DFT results

near-interface Si dangling bond (back bonds: 2 N, 1 O) in Si₂N₂O on Si(001), 3.5 Å from interface 1 on the amorphous Si₂N₂O side / HISS (remark: one site in one model; shallow levels aren't counted) / stable defect charge state q from VBM to CBM of Si 0.00 e
Co atom dissolved interstitially in amorphous SiOCN with 11% H content, in charge state 0, mean value across supercells / DFT-r2SCAN (remark: the glass is a bond-switching model) / Bader charge of Co at the highest-energy point of the migration path 0.36 e / transition-state total magnetic moment for migration 1 μB / nearest-neighbour distance of Co at the migration saddle point 1.63 Å / elastic strain energy of the glass network at the migration transition state 2.03 eV
anatase cell of 16 TiO₂ units in which dysprosium replaces 2 of the titanium atoms and 1 oxygen atom is missing, lowest-energy configuration found, zero stress, space group P1 / HSE06 on r2SCAN+rVV10 geometries (remark: not checked against measurements; the anatase cell is probably only metastable; 4f levels left out) / calculated E_g 3.8 eV
gaseous AuCl(CO), name: carbonylchlorogold / ωB97M-V//ωB97X-D3(BJ) / C 2p contribution to the orbital occupied by the extra electron at the optimized anion geometry 51 % / O 2p contribution to the orbital occupied by the extra electron at the optimized anion geometry 23 % / Au 6s contribution to the orbital occupied by the extra electron at the optimized anion geometry 10 % / Cl 3p contribution to the orbital occupied by the extra electron at the optimized anion geometry 5 % / fraction of the relaxed anion's excess-electron orbital outside the occupied free-atom shells 5 % / excess-electron orbital RMS radius (optimised anion) 1.9 Å
(100) surface of θ (C2/m) Al2O3, with water at a chemical potential of -1.5 eV from a free molecule's energy at 0 K, lowest termination found / r2SCAN+rVV10 (remark: not checked against measurements) / surface energy 1.00 J/m² / water coverage 0 H2O per nm²
the aqueous cleavage of the Si-N bond of Si(NH2)2(OH)-NHSiH3 (a cluster model of silicon nitride) by water (helped by H3PO4), 3 further explicit waters, etchant at 1 mol/L, associative path / r2SCAN-D4/SMD//B3LYP-D4 (remark: this method missed its lab check; the vibrations don't confirm a saddle) / Gibbs free energy of the first transition state (Si-O bond formation) relative to the separated reactants at 25 °C 5.9 kJ mol⁻¹
an antiparallel bilayer of SnS2 sliding from AbC AcB to AbC BaC stacking, under a vertical pressure of 4 GPa, sites lettered from the bottom, anions in capitals / optB86b-vdW (remark: the same calculation in r2SCAN+rVV10 missed its lab check; sensitive to the choice of valence shells) / width of a shear domain wall in the Frenkel–Kontorova model 2.00 nm
TiN (Fm3̄m, no. 225), freestanding 0.64 nm (100) film, slab of 3 atomic layers, ordered N adlayer (5.6 atoms/nm²) on the top surface, 300 K, transport along [011] / DFT-r2SCAN (remark: not checked against measurements; the adsorbed layer is unstable against desorbing as molecules) / G_ball/W 7.33 G₀/nm / Sharvin conductance per unit cross section G_Sh/A 0.894 ×10¹⁵ S/m² / bulk-normalized ballistic conductance per area 0.711 / ratio of electrical conductivity to that of the bulk for a common constant relaxation time 0.586 / G_bal/G_bal,clean along the same crystal direction 0.759
CoSi (P2₁3, no. 198), random distribution of Co on the Si sublattice, defect site fraction 6.2/100 overall, 12% on Si sites, spin-polarized with FM initial guess / r2SCAN on PBEsol geometries (remark: this functional tends to overestimate metals' moments) / DOS at E_F 0.44 states/(eV atom)
the reaction AlHCl2* → AlCl2* + H* on Cu(111) / RPBE//rev-vdW-DF2 / activation barrier relative to the adsorbed reactant 0.01 eV / transition-state energy referenced to the vapor-phase reactant -0.61 eV
pair of identically oriented GaS monolayers undergoing interlayer slip from AbbA BccB to AbbA CaaC stacking, stacking listed bottom to top, anions in uppercase / HSE06-D3(BJ) on r2SCAN+rVV10 geometries (remark: not checked against measurements) / change in the vacuum-to-vacuum electric potential difference, top minus bottom 14.0 mV / 2D ferroelectric polarization (half the magnitude of the out-of-plane dipole change per area on switching) 0.062 pC/m
cyclohexa-1,3-diene on the Rh(111) surface, 1.01 nm² cell, chd: 1,3-cyclohexadiene / rev-vdW-DF2 (remark: not checked against measurements; at best metastable in rev-vdW-DF2; a forced packing, past saturation) / mean adsorption energy per adsorbate at 5.0 per nm² (negative values mean binding) -0.12 eV
c-Si, iron interstitial next to a substitutional zinc impurity, charge -1, spin 3/2, about C3v symmetry, nucleus: Si with 3 Si at 2.34 to 2.37 Å, 1 Zn at 2.42 Å and 1 Fe at 2.65 Å, 2.65 Å from the atom with the most spin, mean of 3 alike / r2SCAN on HSE06 geometries / net unpaired spin inside the atomic Voronoi polyhedron 0.040 electrons
non-crystalline InGaZnO₄ formed by cooling at 270 kelvin per picosecond, O atom (bonded to 1 In, 1 Ga and 2 Zn at 1.90 to 2.18 Å), quenched, defect-free, sample ID 4 / DFT-r2SCAN (remark: such values missed their lab check; a learned potential made the glass) / ¹⁷O quadrupole coupling constant (C_Q) -3.42 MHz / EFG asymmetry parameter η 0.72
amorphous multicomponent oxide with In, Ga and Zn cations in a mole ratio of 4:1:1, O atom (of a hydroxyl; neighbours In at 2.20 Å (which has 6 O), Zn at 2.23 Å (4 O), In at 2.33 Å (6 O); H at 0.974 Å; 0.97 Å from the defect) at interstitial H (charge +1; as a hydroxyl; nearest metals In at 2.6 Å, Zn at 2.6 Å, In at 2.7 Å, In at 2.8 Å and Ga at 3.2 Å) / DFT-r2SCAN (remark: not checked against measurements; a learned potential made the glass; without the cell's charged background, about 0.2 eV higher per unit of positive charge; with the core hole its sign may differ) / initial-state O 1s core-level binding energy shift relative to the O average in the defect-free film 1.44 eV / initial-state contribution to the O 1s binding energy shift, referenced to the same atom with no defect present 1.56 eV
polar orthorhombic (Pca21) Hf0.5Zr0.5O2 with Al on 6.25% of the cation sites and compensating vacancies on 1.56% of the O sites, (111) film at -1% biaxial strain, one quasi-random Hf15Zr15Al2O63 cell / r2SCAN+rVV10 (remark: not checked against measurements) / tr(ε^S)/3 (static, relative) 25.9 / out-of-plane static dielectric constant at fixed strain 26.9 / average ion-clamped dielectric constant ε_∞ 4.79 / static dielectric constant along the long a axis at fixed strain 19.5 / b-axis static k value at fixed strain 24.9 / ε_c at fixed strain (static, polar axis) 33.4